First-principles data

uncovered (110) face of molybdenum, surface Mo atom (bonded to 10 Mo, and to Mo of the adsorbate; 0.1 Å above the adsorbate-free surface's top heavy atom) beside intact adsorbed Mo(C6H6)2, coverage 0.89 per nm²; r2SCAN on r2SCAN+rVV10 geometries (remark: partly dissociated, with a bond stretched by over 18%); Bader charge on Mo in the ground state 0.08 e; Mo Bader charge (core-hole state, incl. hole charge) -0.38 e
Ta4N3 in #139, Mo_i diffusion, vacancy-ordered rock-salt structure; DFT-r2SCAN; molybdenum Bader net charge in the minimum-energy state -0.21 e; magnetic moment of Mo in the lowest-energy state 0 Bohr magnetons; ΔV_rel (ground state) 19.1 Å3; shortest Mo-N distance in the lowest-energy state 2.30 Å; shortest Mo-Ta distance in the lowest-energy state 2.36 Å
aminated monoclinic HfO2(001) (bridging NH2: 3.8 nm⁻², bridging OH: 3.8 nm⁻²), Mo atom (in F5Mo; bonded to 5 F, and to O of the surface) of reacted MoF6 (split into F5Mo (on O) and F (on Hf)), coverage 0.95 per nm²; r2SCAN on r2SCAN+rVV10 geometries (remark: the surface is metastable, as it has a lower form; other products may be lower; less sure, as electrons probably drifted into a level that the hole pulls down); Mo Bader charge (core-hole state, incl. hole charge) 2.78 e; Bader electron gain ΔN of the adsorbate in response to core ionization (overestimates the transferred charge) 0.70
(2×1)-reconstructed Si(100) surface with each dimer atom capped by one H, Mo atom (in Cl4HMo; bonded to H and 4 Cl) of reacted MoOCl4 (split into Cl4Mo (on H) and O (on Si)), coverage 0.85 per nm²; r2SCAN on r2SCAN+rVV10 geometries (remark: other products may be lower; less sure, as electrons probably drifted into a level that the hole pulls down); Mo Bader charge (core-hole state, incl. hole charge) 1.53 e; μ_spin(Mo) with the core hole 1.47 Bohr magnetons; Bader electron gain ΔN of the adsorbate in response to core ionization (overestimates the transferred charge) 0.37
pristine rutile SnO2(110), Mo atom (in F5Mo; bonded to 5 F, and to O of the surface) of reacted MoF6 (split into F5Mo (on O and Sn) and F (on Sn)), coverage 0.78 per nm²; r2SCAN on r2SCAN+rVV10 geometries (remark: other products may be lower; less sure, as electrons probably drifted into a level that the hole pulls down); Mo Bader charge (core-hole state, incl. hole charge) 2.74 e; Bader electron gain ΔN of the adsorbate in response to core ionization (overestimates the transferred charge) 0.87
interstitial Mo in amorphous Y2O3, charge +3, mean over cells; DFT-r2SCAN (remark: a learned potential made the glass); Bader charge of molybdenum (Mo) at the beginning of the diffusion hop 1.81 e; total magnetic moment in the initial state of migration 3 Bohr magnetons; nearest-neighbor distance of Mo in the initial state of migration 2.09 Å; distortion energy of the amorphous matrix in the initial state of migration 3.19 eV
2H-molybdenum disulfide in #194, pair made of C incorporated on the S sublattice and Se incorporated on the S sublattice, 2H polytype, at the measured lattice, charge 0, atom: Mo with 1 C at 2.02 Å, 4 S at 2.40 to 2.41 Å and 1 Se at 2.55 Å, 2.0 Å from the defect; DFT-r2SCAN; ground-state Bader charge of Mo 1.28 e; shift in the QTAIM atomic charge of Mo from its value in the defect-free crystal 0.02 e
an extra Mo atom in amorphous La2O3, charge +5, mean over cells; DFT-r2SCAN (remark: a learned potential made the glass); Bader charge of molybdenum (Mo) at the beginning of the diffusion hop 2.49 e; total magnetic moment in the initial state of migration 1 Bohr magnetons; nearest-neighbor distance of Mo in the initial state of migration 1.82 Å; distortion energy of the amorphous matrix in the initial state of migration 11.95 eV
uncovered (0001) face of cobalt, Mo atom (in Cl2Mo; bonded to 2 Cl, and to 4 Co of the surface) of the adsorbed product of the step MoCl3* → MoCl2* + Cl* (earlier: MoCl5 dissociates at its bond to Cl, then the fragment gives Cl to the face), coverage 1.19 per nm²; r2SCAN on r2SCAN+rVV10 geometries (remark: the product may have lower forms); Bader charge on Mo in the ground state 0.98 e; ground-state spin moment on the molybdenum atom -0.45 Bohr magnetons
GaN(0001) with three OH and one H2O per four outermost Ga atoms, one on each, Mo atom (in F6Mo; bonded to 6 F, and to O of the surface) of reacted MoF6 (turned into F6MoO (with O from the slab, on Ga)), coverage 0.95 per nm²; r2SCAN on r2SCAN+rVV10 geometries (remark: the slab has an unscreened polarization field; the surface is metastable, as it has a lower form; other products may be lower; less sure, as electrons probably drifted into a level that the hole pulls down); Mo Bader charge (core-hole state, incl. hole charge) 2.74 e; Bader electron gain ΔN of the adsorbate in response to core ionization (overestimates the transferred charge) 0.65
hydroxylated β-Ga2O3(010) surface with 5.8 terminal and 5.8 bridging OH groups per nm², Mo atom (in F6Mo; bonded to 6 F, and to O of the surface) of reacted MoF6 (split into F5MoO (with O from the slab, on Ga) and F (on Ga)), coverage 0.73 per nm²; r2SCAN on r2SCAN+rVV10 geometries (remark: other products may be lower); Bader charge on Mo in the ground state 3.04 e
amorphous SiO2 between Mo(110) electrodes with 1.8 more O per nm², Mo atom (bonded to 1 Ti at 2.59 Å, 10 Mo at 2.61 to 3.20 Å and 1 Si at 2.88 Å; bonded to the added Ti; in the electrode's outer plane) at Ti on Si's site (2.5 Å into the amorphous SiO2 from the electrode's outer plane) in a stack; DFT-r2SCAN (remark: one small model of the interface; the stack has a lower, rebuilt form; includes a wider rearrangement of the stack); Bader charge on Mo in the ground state -0.13 e
fluorinated wurtzite ZnO(10-10) with 11.9 F per nm², Mo atom (bonded to 6 F, and to O of the surface) of intact adsorbed MoF6, coverage 0.75 per nm²; r2SCAN on r2SCAN+rVV10 geometries (remark: the surface is metastable, as it has a lower form; partly dissociated, with a bond stretched by over 18%; at best metastable, as a reacted form is lower; a bond of the surface opens); Bader charge on Mo in the ground state 3.00 e
uncovered (100) face of copper, Mo atom (in C5MoO5; bonded to 5 C, and to 4 Cu of the surface) of reacted Mo(CO)6 (split into C5MoO5 (on Cu) and CO (on Cu)), coverage 0.99 per nm²; r2SCAN on r2SCAN+rVV10 geometries (remark: other products may be lower); Bader charge on Mo in the ground state 1.23 e; Mo Bader charge (core-hole state, incl. hole charge) 0.88 e; Bader electron gain ΔN of the adsorbate in response to core ionization (overestimates the transferred charge) 0.91